DFT results

r2SCAN+rVV10 gives HfS₂Se₂Sn [P2/m, #10] an average DOS within approximately ±0.2 eV of the Fermi level of 0.096 states/eV per atom.
r2SCAN gives Al₂B₂CrNb₃ [P3m1, #156] (at the lattice parameters of Nb₃CrAl₂C₂) an average DOS within approximately ±0.2 eV of the Fermi level of 0.450 states/eV per atom, an isotropic shear modulus μ (Hill approximation) of 121.7 GPa, a Hill-averaged Young's modulus of 303.1 GPa, a single-crystal elastic constant C11 of 343.6 GPa, a single-crystal elastic constant C12 of 117.3 GPa and a single-crystal elastic constant C13 of 139.7 GPa.
PBEsol predicts that RuTa₅ [Cmmm, #65] ([010]–[100] shear strain: +1.5%) has an average DOS within approximately ±0.2 eV of the Fermi level of 0.748 states/eV per atom, a strain energy E_s of 0.834 meV/atom and a τ of 1.113 GPa.
PBEsol predicts that CaGd₂NiO₅ [Immm, #71] has an average DOS within approximately ±0.2 eV of the Fermi level of 0.294 states/eV per atom, a spin polarization ratio near the Fermi energy of -68.52 % and a largest on-site spin moment of 6.766 μB.